{"compound": "Au2In3Sn", "space_group": "R3m, #160", "system": "+1.5% strain applied along the [1-100] axis", "method": "PET-OMAD-S (machine-learned potential)", "cell volume per atom [Å^3/atom]": 24}
{"compound": "BaB2ZrO6", "space_group": "R-3, #148", "method": "GW (G₀W₀@PBE)", "theoretical energy gap [eV]": 6.7}
{"compound": "In3AlGa2N6", "space_group": "P31m", "system": "-1.5% uniaxial strain along [0001]", "method": "PBE", "me* [m_e]": 0.11}
{"compound": "Ga3Al3N2As4", "space_group": "P3m1, #156", "method": "MACE-MPA-0 (machine-learned potential)", "compression modulus [GPa]": 75}